Task: estimate the BKS (force field) result for stishovite (silica) (P42/mnm, #136).
Answer: ΔE (vs. C2221 phase) -118.6 meV atom⁻¹

Task: estimate the SevenNet-0 (machine-learned potential) result for the yttrium tantalum oxide Y3TaO7 (Cmcm, #63).
Answer: ΔE (vs. C2221 phase) 4.64 meV atom⁻¹

Task: estimate the GGA-PBEsol result for anatase-type SnO2 (I41/amd).
Answer: ΔE (vs. C2221 phase) -378.0 meV atom⁻¹

Task: estimate the GGA-PBE result for alpha-cristobalite GeO2 (P41212).
Answer: ΔE (vs. C2221 phase) -28.22 meV atom⁻¹